{"formula": "W2MoO9", "sg": "Cmmm", "case": "-4.5% (010) biaxial strain", "xc": "PBEsol", "mean in-plane stress (negative in compression) [GPa]": -26.76}
{"formula": "Ge3Si3N8", "sg": "R3", "case": "-3.6% (0001) biaxial strain", "xc": "PBEsol", "mean in-plane stress (negative in compression) [GPa]": -19.45}
{"formula": "BaSrZr2O6", "sg": "Amm2", "case": "+3% (010) biaxial strain", "xc": "PBE", "mean in-plane stress (negative in compression) [GPa]": 7.048}
{"formula": "monoclinic hafnium oxide", "case": "+2.4% (001) biaxial strain", "xc": "PBEsol", "mean in-plane stress (negative in compression) [GPa]": 9.881}
{"formula": "Ba2ZrPbO6", "sg": "P4/mmm", "case": "-1.5% (001) biaxial strain", "xc": "PBE", "mean in-plane stress (negative in compression) [GPa]": -4.432}
{"formula": "HfTi3O8", "sg": "P2", "case": "+2.25% biaxial strain in the (001) plane, other dimensions held", "xc": "PBE", "mean in-plane stress (negative in compression) [GPa]": 8.701}
{"formula": "Hf2SnSiO8", "sg": "I-4m2", "case": "+2% biaxial strain in the (100) plane, other dimensions held", "xc": "PBE", "mean in-plane stress (negative in compression) [GPa]": 7.586}
{"formula": "Pd2Ni2AuIn5", "sg": "Pm", "case": "+1% biaxial strain in the (001) plane", "xc": "PBEsol", "mean in-plane stress (negative in compression) [GPa]": 1.490}
{"formula": "C14 HfAl2", "sg": "P63/mmc", "case": "+3% biaxial strain in the (0001) plane, other dimensions held", "xc": "r²SCAN", "mean in-plane stress (negative in compression) [GPa]": 8.438}
{"formula": "Sr4CuCoN4", "sg": "C2/m", "case": "+1% (001) biaxial strain", "xc": "PBEsol", "remark": "doubtful", "mean in-plane stress (negative in compression) [GPa]": 1.471}
{"formula": "ZrSi2O6", "sg": "C222", "case": "+4.5% (001) biaxial strain", "xc": "PBE", "mean in-plane stress (negative in compression) [GPa]": 4.444}
{"formula": "FeNiB2", "sg": "Pmn21", "case": "+2% (001) biaxial strain", "xc": "PBEsol", "mean in-plane stress (negative in compression) [GPa]": 9.644}
{"formula": "cubic indium oxide", "case": "-3% (001) biaxial strain", "xc": "r²SCAN", "mean in-plane stress (negative in compression) [GPa]": -8.110}
{"formula": "SnGe3Se3Te", "sg": "Pm", "case": "-1.5% biaxial strain in the (001) plane", "xc": "rev-vdW-DF2", "mean in-plane stress (negative in compression) [GPa]": -1.141}
{"formula": "SnGeSc4Te8", "sg": "C222", "case": "+3% biaxial (001) strain at constant perpendicular cell length", "xc": "PBE", "mean in-plane stress (negative in compression) [GPa]": 2.628}
{"formula": "Cd2ZnTe3", "sg": "I-4m2", "case": "-3% biaxial strain in the (001) plane, other dimensions held", "xc": "PBE", "mean in-plane stress (negative in compression) [GPa]": -2.863}
{"formula": "CdZnW2O8", "sg": "P2", "case": "+3% biaxial strain in the (100) plane, other dimensions held", "xc": "PBEsol", "mean in-plane stress (negative in compression) [GPa]": 7.774}
{"formula": "Cu3In2AlO6", "sg": "C2/m", "case": "+3% biaxial (001) strain at constant perpendicular cell length", "xc": "PBEsol", "mean in-plane stress (negative in compression) [GPa]": 10.07}
{"formula": "KGdIr2Se6", "sg": "P4/mmm", "case": "-1.2% biaxial strain in the (001) plane", "xc": "PET-OMat-S (machine-learned potential)", "mean in-plane stress (negative in compression) [GPa]": -1.392}
{"formula": "Ge2Ga2Te5", "sg": "P-3m1", "case": "+3% biaxial strain in the (0001) plane, other dimensions held", "xc": "rev-vdW-DF2", "mean in-plane stress (negative in compression) [GPa]": 2.624}
{"formula": "Sn2ZnO3", "sg": "C2/m", "case": "+3% biaxial strain in the (001) plane", "xc": "r²SCAN", "mean in-plane stress (negative in compression) [GPa]": 3.890}
{"formula": "GeSi2", "sg": "Imm2", "case": "+1.6% biaxial (001) strain at constant perpendicular cell length", "xc": "PBEsol", "mean in-plane stress (negative in compression) [GPa]": 2.987}
{"formula": "MoAg", "sg": "Cmmm", "case": "-1% biaxial strain in the (100) plane", "xc": "PBE", "remark": "doubtful", "mean in-plane stress (negative in compression) [GPa]": -0.297}
{"formula": "K2NaCl3", "sg": "P-3m1", "case": "-2.4% (0001) biaxial strain", "xc": "PBE", "mean in-plane stress (negative in compression) [GPa]": -0.768}